Formula; Space group; Case; Functional; Remark; Result
IrRhGe₄; I4₁/amd; (110) surface plane, slab thickness = 6.2 Å; DFT (LDA); -; workfunction 4.68 eV
CrCoP; Pnma; (010) surface plane, slab thickness = 3.5 Å; DFT (r2SCAN); -; "DOS near E_F (about ±0.2 eV) 0.850 states/eV per atom; spin polarisation of the electronic states near the Fermi level 13.49 %; maximum local spin moment 2.988 Bohr magnetons"
Bi₁₂As₄SbS₂₃; Cm; -; TM; doubtful: the moment doesn't fit the electron count, so bands are partly filled on this k-mesh; "calculated largest eigenvalue gap in the neighborhood of the Fermi level 0.729 eV; calculated occupied-unoccupied gap 0.000 eV"
LaRu2In2B; P4/mmm; neutral Ru vacancy, 24-atom cell; DFT (r2SCAN); -; largest displacement of a host atom 0.343 angstrom
Cu₃NbS₃Se; R3m; Co on the Cu site, 1 out of 12; WC; doubtful: it includes the strain energy of another functional's geometry; ΔE_sub 0.69 eV
MgLa₂Ir₄Si₃; C222; Au on the Ir site (site 2 of 3), 1 out of 12; DFT (r2SCAN); -; DOS near E_F (about ±0.4 eV) 0.530 states/eV per atom
Ta₂Nb₄C₃; Cm; Mo on the Nb site (site 4 of 4), 1 out of 12; r²SCAN+SOC; -; DOS near E_F (about ±0.4 eV) 0.336 states/eV per atom
Ca₂CuFeO₃S; P4/nmm; (100) surface plane, slab thickness = 3.7 Å; hybrid DFT (HSE06); doubtful: the run may have ended in a false, metastable or unconverged electronic or spin state; calculated band gap E_g 0.00 eV
SrNbO3; I4/mcm; neutral O vacancy (6-fold site), 40-atom cell; DFT (r2SCAN); -; "mean radial shift ⟨Δr⟩ of the defect's first neighbours (negative if inward) -0.068 angstrom; largest displacement of a host atom 0.068 angstrom"
MgZnSe₂; Pmn2₁; (100) surface plane, slab thickness = 10.2 Å; hybrid DFT (HSE06); -; calculated band gap E_g 3.24 eV
In₂Ga₄TeS₃Se₂; Cm; -; r²SCAN-L; doubtful: it includes the strain energy of another functional's geometry; formation energy referenced to the Cm phases of InGa₂Te₂Se and InGa₂S₂Se 13.34 meV per atom
TaCrGe; P-62m; -; DFT-PBEsol; -; "a 6.694 angstrom; unit-cell parameter c 3.301 angstrom; volumetric mass density 11.88 g/cm3; mean nearest-neighbour distance 2.497 angstrom; closest atom–atom distance 2.387 angstrom"
Sc₆Sn₂Si; P6̄2m; -; DFT-PBEsol; -; "DOS near E_F (about ±0.2 eV) 1.480 states/eV per atom; G_VRH 45.30 GPa; Young's modulus (Voigt–Reuss–Hill average) 114.4 GPa; elastic stiffness c11 149.4 GPa; elastic stiffness c12 46.92 GPa; elastic stiffness c13 61.17 GPa"
Ga7P5Sb2; Cm; Zn substituting for Ga (site 3 of 7), 1 in 21; DFT-PBEsol; -; ΔE_sub -0.09 eV
Nb₄VMn₅; P4/mmm; (110) surface plane, slab thickness = 8.5 Å; DFT (r2SCAN); doubtful; "mean nearest-neighbour distance 2.590 angstrom; slab thickness between the outermost nuclei 6.940 angstrom; closest atom–atom distance 2.520 angstrom"
TiZn; P4/mmm; (101) surface, 13.5 Å film; DFT (r2SCAN); -; workfunction 4.40 eV
GdCo₂B₂; -; thin (101)-oriented layer, thickness ≈ 10 Å, Fe substituted for the outermost Co; DFT-PBEsol; -; workfunction 5.02 eV
CaCuP₂; -; thin (100)-oriented layer, ~10 Å thick, indexed on the ordered crystal's axes, outermost Ca replaced by La; DFT-PBEsol; -; magnetic moment 0.03 μB per atom
MnNi₅; -; thin (101̄0)-oriented layer, ~7 Å thick ({11-20} of the parent hexagonal lattice), outermost Ni replaced by Co; DFT-PBEsol; -; "DOS near E_F (about ±0.2 eV) 1.203 states/eV per atom; spin polarisation of the electronic states near the Fermi level -61.60 %; maximum local spin moment 2.931 Bohr magnetons"
reidite (ZrSiO₄); -; C on the O site, 1 out of 16; optPBE-vdW; doubtful: it includes the strain energy of another functional's geometry; ΔE_sub 8.46 eV
Ta3NbN4O4; C2; -; SevenNet-l3i5 (machine-learned potential); -; "transverse acoustic velocity v_T in polycrystalline form 2.555 km s⁻¹; elastic Debye temperature θ_D 361.7 K"
VFe3Mn2Ge2N2; Fmm2; -; PBEsol+DMFT; -; "largest long-lived d-shell local moment in the paramagnetic state 1.489 Bohr magnetons; max. instantaneous d moment 2.447 Bohr magnetons; quasiparticle mass enhancement 2.413"
SrCa4MgO6; C2/m; -; hybrid DFT (HSE06); -; volume 13.7 A^3/atom
ZnCd₃Hg₂S₄Se₂; P1; -; Stillinger-Weber (force field); -; "transverse acoustic velocity v_T in polycrystalline form 2.288 km s⁻¹; elastic Debye temperature θ_D 259.8 K"
Ca₂PtPd; Fm3̄m; (110) surface plane, slab thickness = 9.7 Å; DFT (r2SCAN); -; workfunction 3.06 eV
GeTe; R3̄m; -; r²SCAN+rVV10; -; DOS near E_F (about ±0.2 eV) 0.049 states/eV per atom
Ta₂Nb₂Se₃S₃; Pm; -; DFT (r2SCAN); -; "transverse acoustic velocity v_T in polycrystalline form 2.496 km s⁻¹; elastic Debye temperature θ_D 307.1 K"
ZrNb₂MoN₄; P3m1; neutral N monovacancy (next to 3 Mo and 3 Nb), relative to the pure elements, supercell of 32 atoms; AM05; doubtful: it includes the strain energy of another functional's geometry; ΔE_f 1.85 eV
Zn₂SiF₈; C2/m; (010) surface plane, slab thickness = 9.7 Å; r²SCAN+D3(BJ); -; E_vac − E_CBM 4.34 eV
Fe₄Al₃Si; P4/mmm; (110) surface plane, slab thickness = 9.9 Å; DFT (LDA); doubtful: it includes the strain energy of another functional's geometry; surface energy σ 2.68 J m⁻²
InBiSe₂; R3̄m; (101̄0) surface plane, slab thickness = 11.0 Å; hybrid DFT (HSE06); -; calculated smallest direct gap 0.561 eV
Pb2CdS3; Imm2; (100) surface, 8.4 Å film; DFT (LDA); doubtful: it includes the strain energy of another functional's geometry; surface energy σ 0.48 J m⁻²